Within ωB97X-D3(BJ), the post-reaction complex of the ligand exchange GaF3 + Al(CH3)2Cl → GaClF2 + Al(CH3)2F in the gas phase (singlet) is found to have a Ga-F distance (bond that the reaction breaks) of 1.90 Å, a Ga-F Mayer bond order (bond that the reaction breaks) of 0.56, a Al-Cl distance (bond that the reaction breaks) of 4.32 Å, a Al-Cl Mayer bond order (bond that the reaction breaks) of 0.00, a Ga-Cl distance (bond that the reaction forms) of 2.10 Å and a Ga-Cl Mayer bond order (bond that the reaction forms) of 1.20.
Within ωB97X-D3(BJ), gaseous GaFCl2⁻ (doublet, anion of: dichlorofluorogallium) is found to have a Ga-F distance of 1.816 Å, a Ga-Cl distance (center to ligand) of 2.259 Å, a Cl-Ga-Cl angle of 108 degrees, a smallest Cl-Ga-F angle of 106 degrees and a largest Cl-Ga-F angle of 107 degrees.
the post-reaction complex of the ligand exchange GaF3 + Si2H6 → GaHF2 + SiH3SiH2F in the gas phase (singlet) was studied in ωB97X-D3(BJ), where its Ga-F distance (bond that the reaction breaks) equals 2.09 Å, its Ga-F Mayer bond order (bond that the reaction breaks) equals 0.28, its Si-H distance (bond that the reaction breaks) equals 4.31 Å, its Si-H Mayer bond order (bond that the reaction breaks) equals 0.00, its Ga-H distance (bond that the reaction forms) equals 1.54 Å and its Ga-H Mayer bond order (bond that the reaction forms) equals 0.97.